Simulation summary

1. non-crystalline In-Ga oxide of metal composition In:Ga = 1:5, H atom (neighbours Ga at 1.59 Å (which has 3 O), Ga at 1.96 Å (4 O); nearest O at 2.20 and 2.61 Å) at an O vacancy holding one H (charge +1; as H on metal; the missing O was bonded to 3 Ga; nearest metals Ga at 1.8 Å, Ga at 1.9 Å, Ga at 2.2 Å, Ga at 3.6 Å and Ga at 3.8 Å): HSE06 on r2SCAN geometries (remark: such values missed their lab check, which had only other elements; a learned potential made the glass) ²H QCC (C_Q) 0.074 MHz, electric-field-gradient (EFG) asymmetry η 0.35
2. interstitial chlorine in an m-HfO2(001) stack contacted on both sides by Ti3AlC(001) electrodes, 1.9 Å from the electrode's outer plane at interface 1, 7.5×10¹³ per cm²: hybrid DFT (HSE06) (remark: one site in one model; another form of the defect shifts it differently; includes a false magnetism of the electrode; only its sign was checked against measurements) ΔΦe, positive for increasing effective work function -0.05 eV